First-principles data

With DFT (r2SCAN), we obtain for BeZn₂P₂ (P1, #1) a minimum matching area on Si(001) within 2% lattice mismatch of 59 Å² and an in-plane strain for the best simple epitaxial match to the silicon (001) substrate of 1.1 %.